Zn$_7$Mo$_6$O$_{24}$ (space group P-1) was studied in r2SCAN+U, where its C$_{11}$ equals 119 GPa, its C$_{12}$ equals 53.2 GPa, its C$_{13}$ equals 52.7 GPa, its C$_{22}$ equals 92.2 GPa, its C$_{23}$ equals 20.5 GPa and its C$_{33}$ equals 62.3 GPa.